DFT results

the gas-phase reaction GeMe3(nBu) → GeMe3 + nBu | a collision-limit estimate on r2SCAN-D4//PBE0-D3(BJ) (remark: not checked against measurements) | log10 of an upper bound on the high-pressure rate constant in s⁻¹ at 200 °C: -12.5 | log10 of an upper bound on the high-pressure rate constant in s⁻¹ at 300 °C: -6.8 | log10 of an upper bound on the high-pressure rate constant in s⁻¹ at 400 °C: -2.8
gas-phase reaction Sn(OAc)2 → Sn(OAc) + OAc | a collision-limit estimate on ωB97M(2)//PBE0-D3(BJ) (remark: not checked against measurements) | log10 of an upper bound on the high-pressure rate constant in s⁻¹ at 200 °C: -25.9 | log10 of an upper bound on the high-pressure rate constant in s⁻¹ at 300 °C: -17.9 | log10 of an upper bound on the high-pressure rate constant in s⁻¹ at 400 °C: -12.4